First-principles data

crystal & symmetry & case & theory & remark & result \\
\hline
monoclinic hafnia & - & In$_{\mathrm{Hf}}$-Cu$_{\mathrm{i}}$ complex & HSE & the host may rearrange around In_Hf–Cu_i(-3); some electrons of In_Hf–Cu_i(-3) may be the host's own; a lower state of In_Hf–Cu_i(-3) may be missing & net spin moment (charge -3) 1 μB \\
monoclinic zirconium dioxide & - & Si$_{\mathrm{Zr}}$-Si$_{\mathrm{Zr}}$ complex & HSE & some electrons of Si_Zr–Si_Zr(-2) may be the host's own & net spin moment (charge -2) 0 μB \\
4H-silicon carbide & - & C$_{\mathrm{Si}}$-Ga$_{\mathrm{Si}}$ complex & HSE & - & net spin moment (charge 0) 1 μB; net spin moment (charge -1) 0 μB \\
2H-WS2 & P63/mmc & N on S's site next to Re on W's site & HSE & - & net spin moment (charge 0) 0 μB \\
ordered Hf$_{0.5}$Zr$_{0.5}$O$_{2}$ & Pc & Ga$_{\mathrm{Hf}}$-W$_{\mathrm{Hf}}$ complex, ordered alloy & HSE & some electrons of Ga_Hf–W_Hf(-7) may be the host's own; Ga_Hf–W_Hf(-7) may not be converged; the host may rearrange around Ga_Hf–W_Hf(-7); a level of Ga_Hf–W_Hf may be missing & net spin moment (charge -7) 0 μB \\
alpha-quartz germania & P3$_{1}$21 & F$_{\mathrm{O}}$-v$_{\mathrm{Ge}}$ complex & HSE & F_O–v_Ge(-3) may not be converged; F_O–v_Ge can rearrange into a lower defect & net spin moment (charge -3) 0 μB \\
ZB gallium arsenide & - & C$_{\mathrm{As}}$-N$_{\mathrm{As}}$ complex & HSE & - & net spin moment (charge -1) 0 μB \\
CuAu-I ordered InGaAs2 & P-4m2 & Si on Ga's site next to interstitial H, an ordered alloy & HSE & Si_Ga–H_i(+2) can rearrange into a lower defect & net spin moment (charge +2) 0 μB \\
sinoite (disilicon dinitride oxide) & - & F$_{\mathrm{O}}$-v$_{\mathrm{Si}}$ complex & HSE & the host may rearrange around F_O–v_Si(+1) & net spin moment (charge +1) 0 μB \\
β-silicon nitride & P6$_{3}$/m & P$_{\mathrm{Si}}$-Ti$_{\mathrm{Si}}$ complex & HSE & some electrons of P_Si–Ti_Si(-3) may be the host's own; another spin is within 0.1 eV & net spin moment (charge -3) 0 μB \\
quartz (silica) & P3$_{2}$21 & F$_{\mathrm{O}}$-Sn$_{\mathrm{Si}}$ complex & HSE & - & net spin moment (charge +1) 0 μB; net spin moment (charge 0) 1 μB \\
zinc-blende Si$_{0.5}$Ge$_{0.5}$ & - & Sn$_{\mathrm{Ge}}$-H$_{\mathrm{i}}$ complex, ordered alloy & HSE & - & net spin moment (charge -1) 0 μB \\
zinc-blende gallium phosphide & - & S$_{\mathrm{P}}$-Zn$_{\mathrm{Ga}}$ complex & HSE & - & net spin moment (charge 0) 0 μB \\
wurtzite gallium nitride & P6$_{3}$mc & Ca$_{\mathrm{Ga}}$-Li$_{\mathrm{Ga}}$ complex & HSE & the host may rearrange around Ca_Ga–Li_Ga(0) & net spin moment (charge 0) 1 μB \\
zinc-blende aluminum arsenide & - & C$_{\mathrm{As}}$-v$_{\mathrm{Al}}$ complex & HSE & C_As–v_Al(0) can rearrange into a lower defect; C_As–v_Al can rearrange into a lower defect; another spin is within 0.1 eV & net spin moment (charge 0) 0 μB \\
alpha-SnO & P4/nmm & Na on Sn's site next to a vacancy of Sn & HSE & - & net spin moment (charge -3) 0 μB \\